Simulation summary

Ca6Pt3Ge5P10 in P-1 | r2SCAN meta-GGA | ρ_calc 4.91 g/cm3 | E_coh 4.29 eV atom⁻¹
V2MoO7 in Cm | r2SCAN+U+rVV10 | ρ_calc 4.31 g/cm3 | DOS at the Fermi level 0.079 per eV per atom
monoclinic Ba5CAs2 in C2/m, monoclinic | r2SCAN meta-GGA | ρ_calc 3.68 g/cm3 | formation energy with respect to competing phases 31 meV per atom | E_coh 3.79 eV atom⁻¹ | DOS at the Fermi level 0.42 per eV per atom
orthorhombic Ti2Nb3Fe10Sn5 in Imm2, orthorhombic | r2SCAN meta-GGA | ρ_calc 8.20 g/cm3 | formation energy with respect to competing phases 150 meV per atom | E_coh 4.56 eV atom⁻¹ | DOS at the Fermi level 0.47 per eV per atom
orthorhombic B2TeS2 in Cmcm, orthorhombic | r2SCAN+rVV10 | ρ_calc 2.82 g/cm3 | formation energy with respect to competing phases 267 meV per atom | E_coh 4.38 eV atom⁻¹
tetragonal Ti4O3N2 in P4/nmm, tetragonal | r2SCAN meta-GGA | ρ_calc 5.00 g/cm3 | E_coh 6.71 eV atom⁻¹ | DOS at the Fermi level 0.33 per eV per atom
AgAlO2 in Pna21 | r2SCAN meta-GGA | ρ_calc 5.44 g/cm3 | E_coh 5.13 eV atom⁻¹
CoPtGa2Te6 in P2/m | r2SCAN+rVV10 | ρ_calc 7.34 g/cm3 | formation energy with respect to competing phases 21 meV per atom | E_coh 3.56 eV atom⁻¹ | DOS at the Fermi level 0.21 per eV per atom
orthorhombic ScAlSe3 in Cmc21, orthorhombic, NSP calculation | r2SCAN+rVV10 | ρ_calc 4.12 g/cm3 | E_coh 4.69 eV atom⁻¹
monoclinic KInSe2 in C2/c, monoclinic | r2SCAN+rVV10 | ρ_calc 4.14 g/cm3 | formation energy with respect to competing phases 13 meV per atom | E_coh 3.34 eV atom⁻¹
monoclinic ErFe3N4 in P21, monoclinic | r2SCAN meta-GGA | ρ_calc 6.62 g/cm3 | formation energy with respect to competing phases 80 meV per atom
monoclinic PdInF5 in P21, monoclinic | r2SCAN meta-GGA | ρ_calc 5.62 g/cm3 | formation energy with respect to competing phases 44 meV per atom | E_coh 3.72 eV atom⁻¹